InGaZnO₄ (amorphous, quench rate = 3 K/ps), In atom (bonded to 5 O and 1 H; to 6 O without the defect; 2.01 Å from the defect) at interstitial H (charge -1; as H on metal; nearest metals Zn at 1.8 Å, In at 2.0 Å, In at 2.4 Å, Ga at 2.7 Å and Ga at 2.7 Å); LAK on r²SCAN geometries (remark: such values missed their lab check, which had only other elements; a learned potential made the glass; usually not the lowest form at this charge); ¹¹⁵In quadrupolar coupling constant C_Q: -206 MHz